First-principles data

At the r2SCAN+rVV10 level, the etch step (*O)SiF(CH3)2 + HF(g) → *OH + SiF2(CH3)2(g) (HF breaking the last Si-O back bond) on α-cristobalite SiO2 cut along the (101) plane and hydroxylated to 4.9 Q³ Si–OH groups per nm² (1.63 nm² cell) shows a vacuum-referenced energy of the slab's highest occupied state after reaction and desorption of any volatile product of -8.30 eV, an E_LUMO − E_vac of the slab (after the step, any gaseous product desorbed) of -1.59 eV and an outward surface dipole change per cell from before to after the step, with any gas-phase product removed of -0.31 e Å. At the r2SCAN+rVV10 level, the reaction N-Si(NCO)3* + NH3 → N-Si(NCO)2(NH2)* + HNCO (co-reactant's ligand exchange; following N-H* + Si(NCO)4 → N-Si(NCO)3* + HNCO; the grafted Si is bonded to one NH of the surface) on (0001) face of β-Si3N4 bearing 6.0 NH2 and 6.0 NH per 100 Å² (1.50 nm² cell) shows an energy of the slab's highest occupied state with respect to vacuum prior to reaction of -4.93 eV and a pre-reaction slab LUMO (vs. vacuum) of -1.02 eV. At the r2SCAN+rVV10 level, the etch step (*Ge)(*GeF)2GeF + HF(g) → (*GeF)2GeF2 + *GeH (HF breaking the Ge-Ge back bond) on Ge(110) with a monolayer of F (one on each outermost Ge atom) (1.36 nm² cell) (remark: its k-points omit Γ, so the gap may be too wide) shows an energy of the highest occupied state of the initial slab, referenced to vacuum of -7.59 eV and an E_LUMO (slab, before reaction, vs. vacuum) of -5.52 eV.